- Fe4RuV5 (space group #123): MS-B86bl (remark: doubtful) magnetic moment 0.4 μB/atom
- Ca4O3F2 (space group C2/m), (001) surface, 14.3 Å film: r2SCAN+D4 ionization potential 5.3 eV